Formula & Space group & System & Theory & Density of states within about 0.4 eV of the Fermi level [states/eV per atom] \\
\hline
Pd$_{5}$CuAs & #123 & Si on the As site, 1 in 4 & r²SCAN & 0.552 \\
Mg$_{2}$Sc$_{3}$Hf & #123 & - & PBEsol & 1.117 \\